Computed values

Calculations on a neutral Pt-on-Ti antisite (10-fold site) in Ti2PtNiSi2 (R3m) (24-atom cell, from the pure elements) with r²SCAN yield an E_f of 3.8 eV.
Calculations on a neutral Rh-on-Bi antisite in RhBiS2 (R-3m) (28-atom cell, from the pure elements) with GGA-PBEsol yield an E_f of 0.3 eV.
With HSE, we obtain for a neutral Al self-interstitial in ordered In0.375Al0.625P (No. 160) (48-atom simulation cell, with respect to the elemental phases) (remark: doubtful: it includes the strain energy of another functional's geometry) an E_f of 3.7 eV.
With r²SCAN+rVV10, we obtain for a neutral As vacancy (site 3 of 4) in Al5As4GaSb2 (No. 156) (48-atom simulation cell, with respect to the elemental phases) an E_f of 4.4 eV.
With SCAN, we obtain for a neutral As-on-Sn antisite (8-fold site) in As2Se6Sn3 (No. 147) (33-atom simulation cell, with respect to the elemental phases) (remark: doubtful: it includes the strain energy of another functional's geometry) an E_f of 1.8 eV.
With r²SCAN, we obtain for a neutral C self-interstitial in C2N2NiS2 (No. 12) (42-atom simulation cell, with respect to the elemental phases) (remark: doubtful: it includes the strain energy of another functional's geometry) an E_f of 2.7 eV.
With r²SCAN, we obtain for a neutral Se self-interstitial in ordered Sn0.5Ge0.5Se (No. 8) (48-atom simulation cell, with respect to the elemental phases) (remark: doubtful: it includes the strain energy of another functional's geometry) an E_f of 2.1 eV.
With r²SCAN+D4, we obtain for a neutral Ba vacancy (site 1 of 3) in Ba5Ca4Sr4 (No. 2) (26-atom simulation cell, with respect to the elemental phases) (remark: doubtful: it includes the strain energy of another functional's geometry) an E_f of 1.1 eV.
Calculations on a neutral C vacancy in CeC3O6H3 (No. 160) (26-atom simulation cell, with respect to the elemental phases) with GGA-PBEsol yield an E_f of 0.8 eV.
Calculations on a neutral Sb-on-In antisite (next to 3 As and 1 Sb) in Al6AsIn2Sb7 (No. 156) (48-atom simulation cell, with respect to the elemental phases) with LDA (remark: doubtful: it includes the strain energy of another functional's geometry) yield an E_f of 1.4 eV.
With HSE, we obtain for a neutral N self-interstitial in Hf4N6TiZr (No. 143) (36-atom simulation cell, with respect to the elemental phases) (remark: doubtful: it includes the strain energy of another functional's geometry) an E_f of 2.9 eV.
With WC, we obtain for a neutral N interstitial in TaMo (P4mm) (24-atom cell, Ta-rich) (remark: doubtful: it includes the strain energy of another functional's geometry) an E_f of -2.5 eV.